Calculated properties

Within DFT-LDA, TaCoGe (P-43m, no. 215) (remark: doubtful: the average over energy may be far from the value at the Fermi level itself, and can even change the other way) is found to have an electronic density of states near the Fermi level (within about 0.4 eV) of 0.589 states/eV per atom.